First-principles data

* stishovite (SiO2) (P42/mnm), +2% uniaxial strain along [110]: GGA-PBEsol unit cell dimension a 4.243 Å, cell parameter along the c axis 2.665 Å, density 4.161 g/cc, nearest-neighbor distance averaged over all atoms 1.764 Å, shortest Si nearest-neighbour distance 1.759 Å, distance from silicon to the furthest atom in its first coordination sphere 1.861 Å; vs measured: unstrained SiO2 (stishovite, P42/mnm): a = 4.179, c = 2.665 Å (298 K, X-ray diffraction), density 4.287 g/cm³
* rutile SnO2 (P42/mnm), -1.5% biaxial strain in the (001) plane: GGA-PBEsol unit cell dimension a 4.699 Å, cell parameter along the c axis 3.250 Å, density 6.975 g/cc, nearest-neighbor distance averaged over all atoms 2.037 Å, shortest Sn nearest-neighbour distance 2.037 Å, distance from tin to the furthest atom in its first coordination sphere 2.072 Å; vs measured: unstrained SnO2 (rutile, P42/mnm): a = 4.74, c = 3.19 Å; unstrained SnO2 (tetragonal, P42/mnm): density 7 g/cm³
* cristobalite-like BPO4, biaxially strained by +1.5% in the (110) plane: r²SCAN unit cell dimension a 4.374 Å, cell parameter along the c axis 6.761 Å, density 2.716 g/cc, nearest-neighbor distance averaged over all atoms 1.477 Å, strain component in the direction normal to (110) -0.604 %; vs measured: BPO4 (tetragonal, I-4): density 2.804 g/cm³ (X-ray density, grown by chemical transport); unstrained BPO4 (high-cristobalite type, I-4): a = 4.332, c = 6.64 Å (X-ray diffraction)
* Lu (P63/mmc): GGA-PBEsol unit cell dimension a 3.447 Å, cell parameter along the c axis 5.345 Å, density 10.56 g/cc, nearest-neighbor distance averaged over all atoms 3.332 Å; vs measured: a = 3.503, c = 5.551 Å (α, hcp), density 9.84 g/cm³ (α, hcp, 293 K)